Task: estimate the LAK on r2SCAN geometries result for an H atom (neighbours Ga at 1.64 Å (which has 3 O), Ga at 1.84 Å (3 O); nearest O at 2.67 and 2.81 Å) at an O vacancy holding one H (charge -1; as H on metal; the missing O was bonded to 2 Ga and 1 Zn; nearest metals Ga at 1.8 Å, Ga at 1.9 Å, Zn at 2.4 Å, Zn at 3.1 Å and Zn at 3.3 Å) in amorphous InGaZnO4 of low density (5.24 g/cm³) (remark: such values missed their lab check, which had only other elements; a learned potential made the glass; metals trap two of the electrons, and in HSE06 such forms are almost never as stable as charge +1).
Answer: quadrupole coupling C_Q of ²H 0.064 MHz and field-gradient asymmetry η 0.37